Computed values

DFT (PBEsol) gives Ag5InAsO6 (P312) (+1.5% biaxial strain in the (0001) plane) a calculated energy band gap of 0.0 eV.